Q: What does DFT (PBEsol) give for InGa2Al3P6 (space group C2)?
A: The volume per atom is 21 Å³/atom.